Calculated properties

With MACE-MPA-0 (machine-learned potential), we obtain for a neutral missing Ga atom (v$_{Ga}$) (next to 4 As) in ordered GaP$_{0.25}$As$_{0.75}$ in No. 38 (32-atom host supercell, chemical potentials taken from the elemental phases) a ΔE$_{f}$ of 2.40 eV.

Calculations on a neutral missing Hf atom (v$_{Hf}$) in HfOS in No. 198 (24-atom host supercell, chemical potentials taken from the elemental phases) with r²SCAN (remark: doubtful: it includes the strain energy of another functional's geometry) yield a ΔE$_{f}$ of 13.15 eV.

Calculations on a neutral missing Si atom (v$_{Si}$) (4-fold site) in LaIrSi$_{3}$ in No. 107 (25-atom host supercell, chemical potentials taken from the elemental phases) with SevenNet-l3i5 (machine-learned potential) yield a ΔE$_{f}$ of 1.37 eV.

Calculations on a neutral Ta-on-Si antisite (Ta$_{Si}$) (site 1 of 2) in TaTi$_{3}$Si$_{4}$ in No. 47 (32-atom host supercell, chemical potentials taken from the elemental phases) with PBEsol yield a ΔE$_{f}$ of 1.11 eV.

Calculations on a neutral missing Ba atom (v$_{Ba}$) in ordered BaZr$_{0.5}$Ti$_{0.5}$O$_{3}$ in No. 225 (40-atom host supercell, chemical potentials taken from the elemental phases) with MACE-MPA-0 (machine-learned potential) yield a ΔE$_{f}$ of 7.51 eV.

With r²SCAN, we obtain for a neutral missing Zr atom (v$_{Zr}$) in polar orthorhombic ZrO$_{2}$ (24-atom simulation cell, O-rich chemical potentials) (remark: doubtful: it includes the strain energy of another functional's geometry) a ΔE$_{f}$ of 5.89 eV.

With LDA, we obtain for a neutral O vacancy (next to 1 W) in WO3 in P4/nmm (32-atom cell, O-rich) (remark: doubtful: it includes the strain energy of another functional's geometry) a ΔE$_{f}$ of 4.56 eV.

With LDA, we obtain for a neutral Sb-on-P antisite in In4P3Sb in P-43m (32-atom cell, from the pure elements) (remark: doubtful: it includes the strain energy of another functional's geometry) a ΔE$_{f}$ of 0.08 eV.

Calculations on a neutral Se vacancy in 1T-TiSe2 in P-3m1 (27-atom cell, Se-rich) with vdW-DF-cx yield a ΔE$_{f}$ of 2.61 eV.

Calculations on a neutral In-on-Ga antisite (In$_{Ga}$) in ordered In$_{0.5}$Ga$_{0.5}$N in No. 156 (36-atom host supercell, chemical potentials taken from the elemental phases) with PBEsol yield a ΔE$_{f}$ of 0.93 eV.

With PBEsol, we obtain for a neutral missing Te atom (v$_{Te}$) in ordered ZnTe$_{0.5}$Se$_{0.5}$ in No. 115 (32-atom host supercell, chemical potentials taken from the elemental phases) a ΔE$_{f}$ of 2.86 eV.

With PBE, we obtain for a neutral Si-on-Sn antisite (site 2 of 3) in Si2GeSn in Cm (36-atom cell, from the pure elements) a ΔE$_{f}$ of -0.12 eV.